First-principles data

The reaction Ru(tmm)(CO)3 → Ru(tmm)(CO)2* + CO* (Ru(tmm)(CO)3 = tricarbonyl(trimethylenemethane)ruthenium) on clean Mo(110) surface (in-plane cell area 1.12 nm²) was studied in optB88-vdW//r2SCAN+rVV10 (remark: r2SCAN+rVV10 missed its lab check on barriers; a lower path may exist), where its ΔETS (vs. separated reactants) equals -4.50 eV.

Within optB88-vdW//r2SCAN+rVV10, the reaction HfCl4 → HfCl3* + Cl* at a full inhibitor layer of iodoethane (bound by EtI → C2H4* + I* + ½ H2; 2.5 per nm²) on bare Ru(0001) (1.57 nm² cell) (remark: not checked against measurements; an unconfirmed saddle; the inhibitors move aside, over an unknown barrier) is found to have a ΔETS (vs. separated reactants) of 0.42 eV, a barrier height measured from the adsorbed state of 0.84 eV and a transition-state energy difference between the inhibited and uninhibited surfaces (inhibited − uninhibited, each at its best site) of 2.66 eV.